Computed values

Calculations on (cyclopentadienyl)tris(dimethylamido)hafnium adsorbed on a full inhibitor layer of isopropanol (bound by iPrOH + OH* → C3H7O* + H2O; 5.0 per nm²), less one molecule per cell, on amorphous HfO2 surface bearing 6.7 OH groups per nm² (1.19 nm² cell) with transition-state theory on r2SCAN+rVV10 (remark: not checked against measurements; one patch of a glass that a learned potential made; with estimated vibrations) yield a log10[k_des,mol (s⁻¹)] at 150 °C of 12.2.
With transition-state theory on HSE06-D3(BJ)//r2SCAN+rVV10, we obtain for tricarbonyl(trimethylenemethane)ruthenium adsorbed on a full inhibitor layer of ethanol (bound by EtOH + OH* → C2H5O* + H2O; 4.7 per nm²) on amorphous Ta2O5 surface bearing 4.7 OH groups per nm² (1.27 nm² cell) (remark: not checked against measurements; one patch of a glass that a learned potential made; the slab has a lower form; with estimated vibrations) a log10[k_des,mol (s⁻¹)] at 150 °C of 12.3.
With transition-state theory on r2SCAN+rVV10, we obtain for trichloro(cyclopentadienyl)hafnium adsorbed on a full inhibitor layer of bis(dimethylamino)dimethylsilane (bound by SiMe2(NMe2)2 → SiC4H12N* + C2H6N*; 1.3 per nm²) on bare W(110) (1.48 nm² cell) (remark: not checked against measurements; with estimated vibrations) a log10[k_des,mol (s⁻¹)] at 150 °C of 12.3.
With transition-state theory on rev-vdW-DF2//r2SCAN+rVV10, we obtain for a full inhibitor layer of aniline (bound by aniline → aniline*) on clean Pt(111) (1.67 nm² cell, 1.8 molecules per nm²) (remark: r2SCAN+rVV10 missed its lab check on layers' densities and losses) a log10[k_des,mol (s⁻¹)] at 150 °C of 3.2, a log10[k_des,mol (s⁻¹)] at 250 °C of 6.4, a log10[k_des,mol (s⁻¹)] at 350 °C of 8.5 and a log10[k_des,mol (s⁻¹)] at 450 °C of 10.0.
Calculations on MoO2Cl2 adsorbed on H-terminated Si(110) (one H per top-layer Si atom) (1.25 nm² cell) with transition-state theory on HSE06-D3(BJ)//r2SCAN+rVV10 (remark: not checked against measurements) yield a log10[k_des,mol (s⁻¹)] at 150 °C of 11.5, a log10[k_des,mol (s⁻¹)] at 250 °C of 12.5 and a log10[k_des,mol (s⁻¹)] at 350 °C of 13.1.
With transition-state theory on r2SCAN+rVV10, we obtain for tricarbonyl(cycloheptatriene)molybdenum adsorbed on a full inhibitor layer of butylphosphonic acid (bound by BuPO3H2 → PC4H10O3* + ½ H2; 5.6 per nm²), less one molecule per cell, on bare (100) face of TiN (1.78 nm² cell) (remark: not checked against measurements; its electronic state is in doubt; with estimated vibrations) a log10[k_des,mol (s⁻¹)] at 150 °C of 12.5.
With transition-state theory on optB88-vdW//r2SCAN+rVV10, we obtain for bis(ethylcyclopentadienyl)ruthenium adsorbed on a full inhibitor layer of butanoic acid (bound by nPrCOOH → C4H7O2* + ½ H2; 6.3 per nm²) on clean Ru(0001) (1.57 nm² cell) (remark: not checked against measurements; with estimated vibrations) a log10[k_des,mol (s⁻¹)] at 150 °C of 10.8 and a log10[k_des,mol (s⁻¹)] at 250 °C of 12.2.
With transition-state theory on r2SCAN+rVV10, we obtain for bis(ethylcyclopentadienyl)ruthenium adsorbed on a full inhibitor layer of benzenethiol (bound by PhSH → C6H5S* + ½ H2; 5.4 per nm²), less one molecule per cell, on clean Cu(111) (1.48 nm² cell) (remark: not checked against measurements; with estimated vibrations) a log10[k_des,mol (s⁻¹)] at 150 °C of 12.3.
Calculations on tricarbonyl(trimethylenemethane)ruthenium adsorbed on a full inhibitor layer of HCOOH (bound by HCOOH + OH* → CHO2* + H2O; 4.1 per nm²) on amorphous SiO2 surface bearing 4.1 OH groups per nm² (1.45 nm² cell) with transition-state theory on HSE06-D3(BJ)//r2SCAN+rVV10 (remark: not checked against measurements; one patch of a glass that a learned potential made; the slab has a lower form; with estimated vibrations) yield a log10[k_des,mol (s⁻¹)] at 150 °C of 11.9 and a log10[k_des,mol (s⁻¹)] at 250 °C of 13.0.
With transition-state theory on rev-vdW-DF2//r2SCAN+rVV10, we obtain for tetrakis(dimethylamido)hafnium adsorbed on a full inhibitor layer of butanoic acid (bound by nPrCOOH + NH2* → C4H7O2* + NH3; 4.3 per nm²), less one molecule per cell, on amorphous Si3N4 with 4.3×10¹⁴ cm⁻² NH2 and 4.3×10¹⁴ cm⁻² NH (1.16 nm² cell) (remark: not checked against measurements; one patch of a glass that a learned potential made; the slab has a lower form; with estimated vibrations) a log10[k_des,mol (s⁻¹)] at 150 °C of 12.5.
With transition-state theory on HSE06-D3(BJ)//r2SCAN+rVV10, we obtain for H2 adsorbed on a full inhibitor layer of acetylacetone (enol) (bound by Hacac + OH* → C5H7O2* + H2O; 3.6 per nm²) on amorphous Al2O3 surface bearing 7.2 OH groups per nm² (1.11 nm² cell) (remark: r2SCAN+rVV10 missed its lab check on layers' densities and losses; one patch of a glass that a learned potential made; the slab has a lower form) a log10[k_des,mol (s⁻¹)] at 150 °C of 12.9 and a log10[k_des,mol (s⁻¹)] at 450 °C of 13.2.
With transition-state theory on optB88-vdW//r2SCAN+rVV10, we obtain for HfCl4 adsorbed on a full inhibitor layer of acetylacetone (enol) (bound by Hacac → C5H7O2* + ½ H2; 2.7 per nm²) on clean Co(0001) (1.47 nm² cell) (remark: not checked against measurements; with estimated vibrations) a log10[k_des,mol (s⁻¹)] at 150 °C of 11.9 and a log10[k_des,mol (s⁻¹)] at 250 °C of 12.8.
With transition-state theory on ωB97M-V//r2SCAN+rVV10, we obtain for PH3 adsorbed on H-capped germanium (100)-(2×1) surface, one H on each atom of the dimers (1.28 nm² cell) (remark: not checked against measurements) a log10[k_des,mol (s⁻¹)] at 150 °C of 12.0, a log10[k_des,mol (s⁻¹)] at 250 °C of 12.4, a log10[k_des,mol (s⁻¹)] at 350 °C of 12.7 and a log10[k_des,mol (s⁻¹)] at 450 °C of 12.9.
Calculations on HfCl4 adsorbed on a full inhibitor layer of ethanol (bound by EtOH → C2H5O* + H*; 5.1 per nm²) on bare C54-phase TiSi2(001) (1.57 nm² cell) with transition-state theory on optB88-vdW//r2SCAN+rVV10 (remark: not checked against measurements; the slab has a lower form; with estimated vibrations) yield a log10[k_des,mol (s⁻¹)] at 150 °C of 12.3.
Calculations on tetrakis(dimethylamido)hafnium adsorbed on a full inhibitor layer of bis(dimethylamino)dimethylsilane (bound by SiMe2(NMe2)2 + H* → SiC4H12N* + C2H7N; 2.3 per nm²) on hydroxylated monoclinic ZrO2(-111) facet bearing 4.5 bridging OH groups per square nanometer (1.33 nm² cell) with transition-state theory on HSE06-D3(BJ)//r2SCAN+rVV10 (remark: not checked against measurements; the reference layer relaxed to a lower form; with estimated vibrations) yield a log10[k_des,mol (s⁻¹)] at 150 °C of 12.8.
Calculations on (dimethylamino)trimethylsilane adsorbed on GaN(0001) with 3/4 ML OH and 1/4 ML H2O on the top-layer Ga atoms (1.05 nm² cell) with transition-state theory on rev-vdW-DF2//r2SCAN+rVV10 (remark: not checked against measurements; the polar slab has an unscreened field; the slab has a lower form) yield a log10[k_des,mol (s⁻¹)] at 150 °C of 12.3.